MgPtAs(110) surface in F4̄3m, slab thickness = 10.7 Å by r2SCAN+SOC (remark: doubtful: it includes the strain energy of another functional's geometry) → surface energy σ 0.94 J m-2
La₂Pd₄P₃(100) surface in I4̄m2, slab thickness = 8.3 Å by r2SCAN+SOC (remark: doubtful: it includes the strain energy of another functional's geometry) → surface energy σ 1.38 J m-2
MgTiO3 in P-1, (100) surface, 10.0 Å film by HSE06 → ionization potential (IP) 6.55 eV
U₂TlSe₆(100) surface in Immm, slab thickness = 5.9 Å by SevenNet-0 (machine-learned potential) → surface energy σ 0.63 J m-2